| formula | space group | theory | result |
|---|---|---|---|
| Sr3Al2As4 | C2/c | r2SCAN+rVV10 | conduction-band density-of-states effective mass 0.88 m_e; effective DOS N_c (T = 300 K) 2.1e+19 per cm³; splitting between the lowest and second-lowest conduction bands 0.01 eV; m_h* 0.39 m_e; valence band DOS mass 0.50 m_e; N_V (300 K) 8.9e+18 per cm³ |
| K₂Sb₂TeS₃ | #1 | r2SCAN+rVV10 | conduction-band density-of-states effective mass 1.1 m_e; effective DOS N_c (T = 300 K) 2.9e+19 per cm³; splitting between the lowest and second-lowest conduction bands 0.22 eV; m_h* 0.80 m_e; valence band DOS mass 1.2 m_e; N_V (300 K) 3.1e+19 per cm³ |
| PtS₂ | #186 | r2SCAN+rVV10 | conduction-band density-of-states effective mass 1.2 m_e; effective DOS N_c (T = 300 K) 3.1e+19 per cm³; splitting between the lowest and second-lowest conduction bands 0.80 eV; m_h* 1.9 m_e; valence band DOS mass 8.1 m_e; N_V (300 K) 5.8e+20 per cm³ |
| helvite (Be₃Mn₄Si₃O₁₂S) | - | r2SCAN+U | conduction-band density-of-states effective mass 0.47 m_e; effective DOS N_c (T = 300 K) 8e+18 per cm³; separation between the lowest conduction band and the next one of the same spin 0.93 eV; m_h* 12 m_e; valence band DOS mass 13 m_e; N_V (300 K) 1.2e+21 per cm³ |
| LiMgIrO₄ | #74 | r2SCAN | conduction-band density-of-states effective mass 7.0 m_e; effective DOS N_c (T = 300 K) 4.7e+20 per cm³; separation between the lowest conduction band and the next one of the same spin 0.10 eV; m_h* 1.6 m_e; valence band DOS mass 5.4 m_e; N_V (300 K) 3.1e+20 per cm³ |
| Tm₂Te₄SO₁₄ | #2 | r2SCAN | conduction-band density-of-states effective mass 4.3 m_e; effective DOS N_c (T = 300 K) 2.2e+20 per cm³; splitting between the lowest and second-lowest conduction bands 0.14 eV; m_h* 5.8 m_e; valence band DOS mass 6.3 m_e; N_V (300 K) 4e+20 per cm³ |
| K₂CoI₄ | #11 | r2SCAN+U+rVV10 | conduction-band density-of-states effective mass 13 m_e; effective DOS N_c (T = 300 K) 1.1e+21 per cm³; separation between the lowest conduction band and the next one of the same spin 0.00 eV; m_h* 2.6 m_e; valence band DOS mass 3.3 m_e; N_V (300 K) 1.5e+20 per cm³ |
| SrCaMnS₃ | #62 | r2SCAN | conduction-band density-of-states effective mass 0.74 m_e; effective DOS N_c (T = 300 K) 1.6e+19 per cm³; separation between the lowest conduction band and the next one of the same spin 0.05 eV; m_h* 5.3 m_e; valence band DOS mass 4.0 m_e; N_V (300 K) 2e+20 per cm³ |
| Na₃YSc₂S₆ | #12 | r2SCAN | conduction-band density-of-states effective mass 1.6 m_e; effective DOS N_c (T = 300 K) 5.1e+19 per cm³; splitting between the lowest and second-lowest conduction bands 0.24 eV; m_h* 0.83 m_e; valence band DOS mass 1.7 m_e; N_V (300 K) 5.6e+19 per cm³ |
| CsBaPO₄ | #11 | r2SCAN | conduction-band density-of-states effective mass 0.49 m_e; effective DOS N_c (T = 300 K) 8.6e+18 per cm³; splitting between the lowest and second-lowest conduction bands 0.66 eV; m_h* 11 m_e; valence band DOS mass 19 m_e; N_V (300 K) 2e+21 per cm³ |
| C₁₂H₁₂F₄O₈Zn | #2 | r2SCAN+rVV10 | conduction-band density-of-states effective mass 4.5 m_e; effective DOS N_c (T = 300 K) 2.4e+20 per cm³; splitting between the lowest and second-lowest conduction bands 1.62 eV; m_h* 32 m_e; valence band DOS mass 15 m_e; N_V (300 K) 1.4e+21 per cm³ |
| Ca2SBr2 | R-3m | r2SCAN+rVV10 | conduction-band density-of-states effective mass 4.0 m_e; effective DOS N_c (T = 300 K) 2e+20 per cm³; splitting between the lowest and second-lowest conduction bands 1.61 eV; m_h* 1.2 m_e; valence band DOS mass 1.4 m_e; N_V (300 K) 4.3e+19 per cm³ |
| CsHS2O6F2 | C2/c | r2SCAN | conduction-band density-of-states effective mass 0.57 m_e; effective DOS N_c (T = 300 K) 1.1e+19 per cm³; splitting between the lowest and second-lowest conduction bands 1.40 eV; m_h* 18 m_e; valence band DOS mass 15 m_e; N_V (300 K) 1.5e+21 per cm³ |
| Nd₃NiGaS₇ | #173 | r2SCAN | conduction-band density-of-states effective mass 5.6 m_e; effective DOS N_c (T = 300 K) 3.4e+20 per cm³; separation between the lowest conduction band and the next one of the same spin 0.00 eV; m_h* 2.6 m_e; valence band DOS mass 6.9 m_e; N_V (300 K) 4.6e+20 per cm³ |
| Na₂CaF₄ | #141 | r2SCAN | conduction-band density-of-states effective mass 0.57 m_e; effective DOS N_c (T = 300 K) 1.1e+19 per cm³; splitting between the lowest and second-lowest conduction bands 2.30 eV; m_h* 4.6 m_e; valence band DOS mass 10 m_e; N_V (300 K) 8.2e+20 per cm³ |
| CsRbGeI₄ | #107 | r2SCAN+rVV10 | conduction-band density-of-states effective mass 0.89 m_e; effective DOS N_c (T = 300 K) 2.1e+19 per cm³; splitting between the lowest and second-lowest conduction bands 0.00 eV; m_h* 0.13 m_e; valence band DOS mass 0.51 m_e; N_V (300 K) 9.1e+18 per cm³ |